Simulation summary

At the DFT-r2SCAN level, HfTeO5 (space group C2/c) (at 600 K) shows a lattice thermal conductivity along the a axis of 8.8 W/m-K, a κ_lat (b axis) of 4.6 W/m-K and a κL along c of 4.2 W/m-K. At the DFT-r2SCAN level, PbB4O7 (space group Pmn21) shows an O a-axis RMS displacement at 298 K of 0.062 Å, an rms vibrational amplitude of O in the b direction at 298 K of 0.065 Å and a √⟨u_c²⟩ of O at 298 K of 0.063 Å. According to DFT-r2SCAN, InGa₂F₉ (space group P321, trigonal) has an electron Fröhlich coupling constant of 3.29, a binding energy of the electron polaron of 183 meV, an electron polaron effective mass of 1.1 mₑ, an αh of 10.4 and a mean energy of the longitudinal polar phonons of 53 meV. According to r2SCAN with spin–orbit coupling, p-type carriers in BaCaO₂ (space group Pnma, orthorhombic) has a peak thermoelectric power factor per relaxation time at 300 K of 8.5 ×10¹⁰ W/(m K² s), a peak thermoelectric power factor per relaxation time at 600 K of 21 ×10¹⁰ W/(m K² s) and a peak thermoelectric power factor per relaxation time at 900 K of 28 ×10¹⁰ W/(m K² s). According to DFT-r2SCAN, Hg₂P₃Cl (space group C2/c, monoclinic) (at 300 K) has a lattice thermal conductivity along the a axis of 1.8 W/m-K, a κ_lat (b axis) of 1.5 W/m-K and a κL along c of 1.6 W/m-K. According to HSE06 with spin–orbit coupling, YMgIn (space group P-62m, hexagonal) has a Seebeck coefficient S of the undoped material at 300 K of -9 μV/K, a Seebeck coefficient S of the undoped material at 600 K of -19 μV/K and a Seebeck coefficient S of the undoped material at 900 K of -23 μV/K. According to r2SCAN with spin–orbit coupling, electron transport in Mg₂AlSbO₆ (space group R3, rhombohedral) has a Seebeck coefficient at 600 K and a carrier concentration of 1e+18 cm⁻³ of -474 μV/K, a Seebeck coefficient at 600 K and a carrier concentration of 1e+19 cm⁻³ of -279 μV/K and a Seebeck coefficient at 600 K and a carrier concentration of 1e+20 cm⁻³ of -111 μV/K. At the r2SCAN and r2SCAN+rVV10 level, C₁₄H₂₀Cl₂N₂Na₂O₇S₂ (space group C2, monoclinic) shows a static εr of 3.9.